{"compound": "ScTaRh2", "space_group": "P4/mmm", "method": "r2SCAN", "first-neighbor distance r(Ta–Rh) [Å]": 2.76, "first-neighbor distance r(Sc–Rh) [Å]": 2.79}